DFT results

With PBEsol, we obtain for a gallium substitutional on calcium in monocalcium aluminate (CaAl2O4) [P21/m] (substituted fraction x = 1/4) (remark: doubtful) a largest spin moment on one atom of 0.170 μB. With PBEsol, we obtain for Hf2RhZn [P4/mmm] (remark: without LO-TO splitting) a highest zone-center phonon of 166 cm-1. With MACE-MPA-0+D3(BJ) (machine-learned potential), we obtain for PbTi3O7 [P21/m] a formation energy of -2.91 eV/atom. Calculations on Mg4Pt2InAl [P-6m2] with HSEsol yield a computed band gap of 0.00 eV. With PBEsol, we obtain for a neutral Nb vacancy (site 2 of 3) in Nb10Ge7 [P-31m] (34-atom cell) a density of states within about 0.4 eV of the Fermi level of 0.553 states/eV per atom. With r²SCAN, we obtain for V11Fe [C2/m] a density of states within about 0.4 eV of the Fermi level of 1.312 states/eV per atom. Calculations on a silicon substitutional on gallium (site 1 of 3) in Ga5Al2Sb7 [P1] (substituted fraction x = 1/10) with r²SCAN yield a lattice constant a of 6.166 Å, a lattice constant b of 7.530 Å, a lattice constant c of 9.723 Å, a mean distance from the doped site to its 4 nearest neighbours of 2.638 Å and a change in volume per atom of 0.782 %. With HSE06, we obtain for the (010) surface of Y6ZnSe5 [C2/m] (18.2 Å film) a density of states within about 0.2 eV of the Fermi level of 0.311 states/eV per atom. With TPSS, we obtain for an atomically thin sheet of ordered W0.5Mo0.5Te1.5Se0.5 (remark: doubtful) an ionization potential of 4.74 eV. With optB88-vdW, we obtain for the (010) surface of Ti2CrCN2 [Immm] (8.3 Å film) a magnetic moment of 0.43 μB/atom. Calculations on a neutral titanium antisite on the tungsten site in Ti2W [I4/mmm] (27-atom supercell) with r2SCAN+rVV10+SOC yield a density of states within about 0.4 eV of the Fermi level of 1.434 states/eV per atom. Calculations on ZrTiWTe6 [P312] with r²SCAN yield a density of states within about 0.4 eV of the Fermi level of 0.579 states/eV per atom. With PBEsol, we obtain for Nb3Co4Ge4 [Immm] a formation energy of -0.42 eV/atom. With PBEsol+D3(BJ), we obtain for a neutral vacancy on the hydrogen sublattice in BaHBr2 [P2/m] (32-atom cell, μi = μi(pure element)) (remark: doubtful: it includes the strain energy of another functional's geometry) a formation energy of 2.04 eV. With SG4, we obtain for HfTa5C6 [C2/m] a density of states within about 0.4 eV of the Fermi level of 0.280 states/eV per atom. Calculations on Rb3Li3Zn2CdS6 [F222] with r²SCAN yield a volume of 22.5 Å³/atom.